{"compound": "α-cristobalite SiO2(101) at a hydroxyl coverage of 4.9 nm⁻² (one OH per silanol Si)", "system": "reaction Sn-O-H* + LaCp3 → Sn-O-La(C5H5)2* + CpH (next cycle's ligand exchange; following O-H* + SnCl4 → O-SnCl3* + HCl and then O-SnCl3* + H2O → O-SnCl2(OH)* + HCl and then O-SnCl2(OH)* + H2O → O-SnCl(OH)2* + HCl and then O-SnCl(OH)2* + H2O → O-Sn(OH)3* + HCl; the grafted Sn is bonded to one O and one OH of the surface), 1.63 nm² cell", "method": "r²SCAN+rVV10", "remark": "the starting surface has a lower form", "TS bond length of the new H-C bond [angstrom]": 1.32, "TS bond length of the new La-O bond [angstrom]": 2.38, "saddle-point distance R(O···H) of the bond broken in the reaction [angstrom]": 1.36, "La-C distance at the transition state (a bond that the reaction breaks, shortest of 5) [Å]": 2.94, "La-C distance at the transition state (a bond that the reaction breaks, longest of 5) [Å]": 3.05, "imaginary wavenumber of the transition state (lower limit) [cm^-1]": 1015}